{"formula": "TaSn2", "sg": "I4/mcm", "xc": "PET-OMat-S (machine-learned potential)", "compression modulus [GPa]": 89}
{"formula": "CaZnAsCl", "sg": "R-3m", "xc": "PET-OMAD-S+D3(BJ) (machine-learned potential)", "compression modulus [GPa]": 42}
{"formula": "KSrBr3", "sg": "R-3", "xc": "MACE-MPA-0 (machine-learned potential)", "compression modulus [GPa]": 14}
{"formula": "Co6Ni5", "sg": "P-1", "xc": "MACE-MPA-0 (machine-learned potential)", "compression modulus [GPa]": 218}
{"formula": "KLi2ScSb2", "sg": "C2/m", "xc": "PET-OMat-S (machine-learned potential)", "compression modulus [GPa]": 26}
{"formula": "IrSiTe", "sg": "P21/c", "xc": "PBEsol", "compression modulus [GPa]": 145}
{"formula": "ZrPtZn", "sg": "P-62m", "xc": "PBEsol", "compression modulus [GPa]": 162}
{"formula": "V4Pd4AgAu3", "sg": "C2", "xc": "PET-OMat-S (machine-learned potential)", "compression modulus [GPa]": 157}